Computed values

Q: What does r2SCAN+U give for tetragonal FeIn(AsO$_4$)$_2$ [I$\bar{4}$m2] (at a temperature of 300 K)?
A: The κ$_L$,a is 3.4 W/m-K, the phonon thermal conductivity along b is 3.4 W/m-K and the lattice part of the thermal conductivity along c is 3.3 W/m-K.

Q: What does r²SCAN give for tetragonal ordered Sn$_{0.25}$Ge$_{0.75}$ [P$\bar{4}$m2] (at a temperature of 600 K) (remark: metallic, and in good metals electrons carry most of the heat; the lattice part leaves out scattering by electrons, so may be too high)?
A: The lattice thermal conductivity (k$_L$) is 14 W/m-K, the k$_L$ (no isotope scattering) is 15 W/m-K, the lattice thermal conductivity at a grain size of 100 nm is 6.7 W/m-K, the thermal diffusivity due to phonons is 8.8 mm²/s, the isochoric heat capacity Cv is 1.58 MJ/(m³ K) and the heat-capacity-weighted anharmonic phonon linewidth as a percentage of frequency is 1.2.

Q: What does r2SCAN+rVV10 give for CrZr3S8 [R-3m] (at 600 K) (remark: metallic, and in good metals electrons carry most of the heat; the lattice part leaves out scattering by electrons, so may be too high)?
A: The κ$_L$,a is 3.1 W/m-K, the phonon thermal conductivity along b is 3.1 W/m-K and the lattice part of the thermal conductivity along c is 1.1 W/m-K.

Task: estimate the r2SCAN+rVV10 result for ScPS4 [P-1] (at 300 K).
Answer: lattice thermal conductivity (k$_L$) 3.5 W/m-K, k$_L$ (no isotope scattering) 3.5 W/m-K, lattice thermal conductivity at a grain size of 100 nm 2.4 W/m-K, thermal diffusivity due to phonons 2.2 mm²/s, isochoric heat capacity Cv 1.60 MJ/(m³ K) and heat-capacity-weighted anharmonic phonon linewidth as a percentage of frequency 1.8

Q: What does r²SCAN give for monoclinic Ba$_2$Ru$_3$O$_{10}$ [C2/m] (at a temperature of 300 K)?
A: The lattice thermal conductivity (k$_L$) is 1.6 W/m-K, the k$_L$ (no isotope scattering) is 1.6 W/m-K, the lattice thermal conductivity at a grain size of 100 nm is 1.4 W/m-K, the thermal diffusivity due to phonons is 0.65 mm²/s, the isochoric heat capacity Cv is 2.49 MJ/(m³ K) and the heat-capacity-weighted anharmonic phonon linewidth as a percentage of frequency is 3.1.

Task: estimate the r2SCAN+U result for rhombohedral NiGeF$_6$ [R$\bar{3}$] (at a temperature of 300 K).
Answer: lattice thermal conductivity (k$_L$) 9.0 W/m-K, k$_L$ (no isotope scattering) 9.0 W/m-K, lattice thermal conductivity at a grain size of 100 nm 6.4 W/m-K, thermal diffusivity due to phonons 3.1 mm²/s, isochoric heat capacity Cv 2.87 MJ/(m³ K) and heat-capacity-weighted anharmonic phonon linewidth as a percentage of frequency 2.0

Q: What does r²SCAN give for NbPt2 [Immm] (at 600 K) (remark: metallic, and in good metals electrons carry most of the heat; by r2SCAN, their part is 59 W/(m K) at 300 K; the lattice part leaves out scattering by electrons, so may be too high)?
A: The κ$_L$,a is 5.8 W/m-K, the phonon thermal conductivity along b is 3.8 W/m-K and the lattice part of the thermal conductivity along c is 3.2 W/m-K.

Q: What does r²SCAN give for orthorhombic In$_3$O$_2$F$_5$ [Pnma] (at a temperature of 600 K)?
A: The lattice thermal conductivity (k$_L$) is 1.9 W/m-K, the k$_L$ (no isotope scattering) is 1.9 W/m-K, the lattice thermal conductivity at a grain size of 100 nm is 1.8 W/m-K, the thermal diffusivity due to phonons is 0.57 mm²/s, the isochoric heat capacity Cv is 3.37 MJ/(m³ K) and the heat-capacity-weighted anharmonic phonon linewidth as a percentage of frequency is 7.5.

Task: estimate the r2SCAN+rVV10 result for rhombohedral ordered MgSe$_{0.75}$S$_{0.25}$ [R3m] (at a temperature of 300 K).
Answer: lattice thermal conductivity (k$_L$) 16 W/m-K, k$_L$ (no isotope scattering) 17 W/m-K, lattice thermal conductivity at a grain size of 100 nm 8.6 W/m-K, thermal diffusivity due to phonons 11 mm²/s, isochoric heat capacity Cv 1.50 MJ/(m³ K) and heat-capacity-weighted anharmonic phonon linewidth as a percentage of frequency 0.74

Q: What does r²SCAN give for NaAlO2 [P41212] (at 300 K)?
A: The lattice thermal conductivity (k$_L$) is 5.0 W/m-K, the k$_L$ (no isotope scattering) is 5.0 W/m-K, the lattice thermal conductivity at a grain size of 100 nm is 3.4 W/m-K, the thermal diffusivity due to phonons is 2.1 mm²/s, the isochoric heat capacity Cv is 2.40 MJ/(m³ K) and the heat-capacity-weighted anharmonic phonon linewidth as a percentage of frequency is 3.2.

Q: What does r²SCAN give for tetragonal CaZnSbF [P4/nmm] (at a temperature of 300 K)?
A: The lattice thermal conductivity (k$_L$) is 2.0 W/m-K, the k$_L$ (no isotope scattering) is 2.0 W/m-K, the lattice thermal conductivity at a grain size of 100 nm is 1.6 W/m-K, the thermal diffusivity due to phonons is 0.99 mm²/s, the isochoric heat capacity Cv is 1.97 MJ/(m³ K) and the heat-capacity-weighted anharmonic phonon linewidth as a percentage of frequency is 4.5.

Task: estimate the r2SCAN+rVV10 result for tetragonal AgIn$_2$PSe$_2$ [I$\bar{4}$m2] (at a temperature of 300 K).
Answer: lattice thermal conductivity (k$_L$) 1.3 W/m-K, k$_L$ (no isotope scattering) 1.3 W/m-K, lattice thermal conductivity at a grain size of 100 nm 1.1 W/m-K, thermal diffusivity due to phonons 0.88 mm²/s, isochoric heat capacity Cv 1.45 MJ/(m³ K) and heat-capacity-weighted anharmonic phonon linewidth as a percentage of frequency 4.9

Q: What does r2SCAN+rVV10 give for orthorhombic BiInTe [Pnma] (at a temperature of 300 K)?
A: The κ$_L$,a is 1.9 W/m-K, the phonon thermal conductivity along b is 4.2 W/m-K and the lattice part of the thermal conductivity along c is 1.1 W/m-K.

Q: What does r²SCAN give for monoclinic Li$_2$PtO$_3$ [C2/m] (at a temperature of 300 K)?
A: The lattice thermal conductivity (k$_L$) is 4.3 W/m-K, the k$_L$ (no isotope scattering) is 4.3 W/m-K, the lattice thermal conductivity at a grain size of 100 nm is 3.2 W/m-K, the thermal diffusivity due to phonons is 1.3 mm²/s, the isochoric heat capacity Cv is 3.41 MJ/(m³ K) and the heat-capacity-weighted anharmonic phonon linewidth as a percentage of frequency is 5.1.

Task: estimate the r2SCAN+U result for MnSn(BO3)2 [R-3] (at 300 K).
Answer: κ$_L$,a 12 W/m-K, phonon thermal conductivity along b 12 W/m-K and lattice part of the thermal conductivity along c 8.1 W/m-K

Task: estimate the r2SCAN+U result for rhombohedral CaMn$_2$SnO$_6$ [R3] (at a temperature of 600 K).
Answer: lattice thermal conductivity (k$_L$) 3.7 W/m-K, k$_L$ (no isotope scattering) 3.7 W/m-K, lattice thermal conductivity at a grain size of 100 nm 2.8 W/m-K, thermal diffusivity due to phonons 1.1 mm²/s, isochoric heat capacity Cv 3.33 MJ/(m³ K) and heat-capacity-weighted anharmonic phonon linewidth as a percentage of frequency 3.8

Task: estimate the r²SCAN result for orthorhombic BaCuO$_2$ [Cmcm] (at a temperature of 600 K).
Answer: lattice thermal conductivity (k$_L$) 2.8 W/m-K, k$_L$ (no isotope scattering) 2.8 W/m-K, lattice thermal conductivity at a grain size of 100 nm 2.1 W/m-K, thermal diffusivity due to phonons 1.2 mm²/s, isochoric heat capacity Cv 2.41 MJ/(m³ K) and heat-capacity-weighted anharmonic phonon linewidth as a percentage of frequency 5.9

Task: estimate the r²SCAN result for PbSbO2Cl [Cmcm] (at 300 K).
Answer: lattice thermal conductivity (k$_L$) 1.8 W/m-K, k$_L$ (no isotope scattering) 1.8 W/m-K, lattice thermal conductivity at a grain size of 100 nm 1.6 W/m-K, thermal diffusivity due to phonons 0.94 mm²/s, isochoric heat capacity Cv 1.92 MJ/(m³ K) and heat-capacity-weighted anharmonic phonon linewidth as a percentage of frequency 4.6

Task: estimate the r²SCAN result for trigonal BaZnOSe [P3m1] (at a temperature of 300 K).
Answer: κ$_L$,a 3.5 W/m-K, phonon thermal conductivity along b 3.5 W/m-K and lattice part of the thermal conductivity along c 2.8 W/m-K

Task: estimate the r²SCAN result for Y3MnInS7 [P6_3, hexagonal] (600 K).
Answer: κ$_L$,a 0.68 W/m-K, phonon thermal conductivity along b 0.68 W/m-K and lattice part of the thermal conductivity along c 0.92 W/m-K

Task: estimate the r2SCAN+rVV10 result for hexagonal SrCuSb [P6$_3$/mmc] (at a temperature of 600 K).
Answer: κ$_L$,a 2.8 W/m-K, phonon thermal conductivity along b 2.8 W/m-K and lattice part of the thermal conductivity along c 1.6 W/m-K

Task: estimate the r2SCAN+U result for CaFeGaO4 [Cmcm] (at 600 K).
Answer: κ$_L$,a 6.5 W/m-K, phonon thermal conductivity along b 4.9 W/m-K and lattice part of the thermal conductivity along c 13 W/m-K

Q: What does r²SCAN give for γ0-Li$_2$MgSiO$_4$ (at a temperature of 600 K)?
A: The lattice thermal conductivity (k$_L$) is 5.3 W/m-K, the k$_L$ (no isotope scattering) is 5.3 W/m-K, the lattice thermal conductivity at a grain size of 100 nm is 4.2 W/m-K, the thermal diffusivity due to phonons is 1.5 mm²/s, the isochoric heat capacity Cv is 3.51 MJ/(m³ K) and the heat-capacity-weighted anharmonic phonon linewidth as a percentage of frequency is 3.8.

Task: estimate the r2SCAN+rVV10 result for monoclinic ordered SnSe$_{0.5}$S$_{1.5}$ [Cm] (at a temperature of 600 K).
Answer: lattice thermal conductivity (k$_L$) 3.9 W/m-K, k$_L$ (no isotope scattering) 4.0 W/m-K, lattice thermal conductivity at a grain size of 100 nm 2.8 W/m-K, thermal diffusivity due to phonons 2.3 mm²/s, isochoric heat capacity Cv 1.69 MJ/(m³ K) and heat-capacity-weighted anharmonic phonon linewidth as a percentage of frequency 4.3